Calculations on Cd2HgSeTe2 [Imm2] with DFT-PBEsol (remark: doubtful: it relaxed to a cell whose proportions differ from the given one's by over 8%) yield a mean atomic volume of 32.2 Å³ per atom. Calculations on famatinite Cu3SbS4 with PET-MAD-S 1.6 (machine-learned potential) yield a lowest zone-center optical phonon frequency (negative if imaginary) of 74.39 1/cm.